Calculations on orthorhombic Hf5Sc3In in #42 with PBEsol yield a formation energy of -0.05 eV per atom. With HSE06, we obtain for tetragonal AlScZr2 in #99 (remark: doubtful: it includes the strain energy of another functional's geometry) a formation energy of -0.24 eV per atom. Calculations on triclinic K6B2SbAsP2 in #1 with PBEsol yield a formation energy of -0.30 eV per atom. With LDA, we obtain for monoclinic CsRbAs2F8 in #5 a formation energy of -2.51 eV per atom. With MS1, we obtain for tetragonal zircon BVO in #141 a formation energy of -1.99 eV per atom. Calculations on tetragonal SrSnP in #129 with PET-OMAD-S (machine-learned potential) yield a formation energy of -0.77 eV per atom. With PET-OMAD-S (machine-learned potential), we obtain for monoclinic TiNbWN3 in #8 a formation energy of -1.27 eV per atom. With r2SCAN+D3(BJ), we obtain for monoclinic SnPt2S2Te2Se2 in #8 a formation energy of -0.46 eV per atom. Calculations on Sr4TeS3 in Pm-3m with PBEsol yield a formation energy of -1.99 eV per atom. Calculations on monoclinic HfZr5N2 in #5 with HSE06 yield a formation energy of -1.02 eV per atom. With PBEsol, we obtain for Zn2SnSiO6 in R3 a formation energy of -1.88 eV per atom. Calculations on Sc8Zr2ZnIn in I4/mmm with PBEsol yield a formation energy of -0.13 eV per atom. With HSE06, we obtain for rhombohedral In4GaAsSb4 in #160 (remark: doubtful: it includes the strain energy of another functional's geometry) a formation energy of -0.23 eV per atom. With HSE06, we obtain for cubic La4O in #221 a formation energy of -1.11 eV per atom. Calculations on TaW2Nb in Pm with HSE06 yield a formation energy of -0.05 eV per atom. Calculations on AlInGa4P2Sb4 in Cm with HSE06 yield a formation energy of -0.24 eV per atom.